Simulation summary

- outward diffusion of O at the Si-terminated hexagonal MoSi2(10-11) surface, 1.4 O atoms/nm², from its most stable site 2.15 to 4.3 Å deep to that up to 2.15 Å deep: BEEF-vdW on rescaled rev-vdW-DF2 geometries (remark: not checked against measurements; not the effective barrier, as the route passes a lower minimum that would trap the atom) energy of the saddle point relative to the starting site (without zero-point energy) 0.35 eV